Calculated properties

atomic Al overlayer on Ni2Al3(10-11), Al-terminated surface, 1.21 nm² cell by rev-vdW-DF2 (remark: not checked against measurements; the program warned about an electronic state) -> mean formation energy per adsorbate at 6.6 per nm², against Al(s) -0.08 eV, mean formation energy per adsorbate at 8.3 per nm², against Al(s) -0.08 eV, mean formation energy per adsorbate at 10.8 per nm², against Al(s) -0.07 eV, mean formation energy per adsorbate at 12.4 per nm², against Al(s) -0.07 eV
SiF* + H* → Si* + HF* on PtSi(011) (Si termination, cell with b < a < c) by rev-vdW-DF2 (remark: not checked against measurements) -> reaction energy with each species adsorbed separately 1.94 eV